DFT results

r²SCAN shifted to the HSE06 gap predicts that TaGdBa$_{2}$O$_{6}$ (C2/m) has a direct absorption onset at α = 1 μm⁻¹ of 5.12 eV, a computed energy difference ΔE (absorption onset minus band gap) of 0.11 eV, a direct absorption onset at α = 10 μm⁻¹ of 5.81 eV, a direct optical absorption coefficient α at λ = 589 nm of 0.00 per μm and an ideal solar cell efficiency for a 0.5 μm thick absorber with direct absorption only of 0.0 %.

r²SCAN shifted to the HSE06 gap gives Mg$_{2}$Na$_{14}$S$_{9}$ (P$\bar{3}$) a direct absorption onset at α = 1 μm⁻¹ of 3.66 eV, a computed energy difference ΔE (absorption onset minus band gap) of 0.07 eV, a direct absorption onset at α = 10 μm⁻¹ of 4.41 eV, a direct optical absorption coefficient α at λ = 589 nm of 0.00 per μm and an ideal solar cell efficiency for a 0.5 μm thick absorber with direct absorption only of 0.7 %.

r²SCAN shifted to the HSE06 gap with spin–orbit coupling gives LiBiW2O8 (P2/c) a direct absorption onset at α = 1 μm⁻¹ of 3.15 eV, a computed energy difference ΔE (absorption onset minus band gap) of 0.18 eV, a direct absorption onset at α = 10 μm⁻¹ of 3.74 eV, a direct optical absorption coefficient α at λ = 589 nm of 0.00 per μm and an ideal solar cell efficiency for a 0.5 μm thick absorber with direct absorption only of 2.8 %.

r²SCAN+U+rVV10 shifted to the HSE06 gap predicts that Fe$_{2}$KCsCl$_{8}$ (C2/m) has a direct absorption onset at α = 1 μm⁻¹ of 3.78 eV, a computed energy difference ΔE (absorption onset minus band gap) of 0.13 eV, a direct absorption onset at α = 10 μm⁻¹ of 3.91 eV, a direct optical absorption coefficient α at λ = 589 nm of 0.00 per μm and an ideal solar cell efficiency for a 0.5 μm thick absorber with direct absorption only of 0.3 %.

r²SCAN shifted to the HSE06 gap predicts that K$_{2}$Ti(O$_{2}$)F$_{4}$·H$_{2}$O (P2$_{1}$/c) has a direct absorption onset at α = 1 μm⁻¹ of 4.52 eV, a computed energy difference ΔE (absorption onset minus band gap) of 0.01 eV, a direct absorption onset at α = 10 μm⁻¹ of 4.56 eV, a direct optical absorption coefficient α at λ = 589 nm of 0.00 per μm and an ideal solar cell efficiency for a 0.5 μm thick absorber with direct absorption only of 0.0 %.

r²SCAN+U shifted to the HSE06 gap gives Mn$_{2}$Zn$_{4}$K$_{2}$Si$_{4}$O$_{15}$ (Imm2) a direct absorption onset at α = 1 μm⁻¹ of 4.42 eV, a computed energy difference ΔE (absorption onset minus band gap) of 1.24 eV, a direct absorption onset at α = 10 μm⁻¹ of 6.08 eV, a direct optical absorption coefficient α at λ = 589 nm of 0.00 per μm and an ideal solar cell efficiency for a 0.5 μm thick absorber with direct absorption only of 0.3 %.

r²SCAN shifted to the HSE06 gap gives U$_{2}$PbSrO$_{8}$ (R$\bar{3}$m) a direct absorption onset at α = 1 μm⁻¹ of 3.40 eV, a computed energy difference ΔE (absorption onset minus band gap) of 0.27 eV, a direct absorption onset at α = 10 μm⁻¹ of 3.66 eV, a direct optical absorption coefficient α at λ = 589 nm of 0.00 per μm and an ideal solar cell efficiency for a 0.5 μm thick absorber with direct absorption only of 1.4 %.

r²SCAN shifted to the HSE06 gap gives LiSmP4O12 (C2/c) (remark: 4f levels left out) a direct absorption onset at α = 1 μm⁻¹ of 8.44 eV, a computed energy difference ΔE (absorption onset minus band gap) of 0.32 eV, a direct absorption onset at α = 10 μm⁻¹ of 8.72 eV, a direct optical absorption coefficient α at λ = 589 nm of 0.00 per μm and an ideal solar cell efficiency for a 0.5 μm thick absorber with direct absorption only of 0.0 %.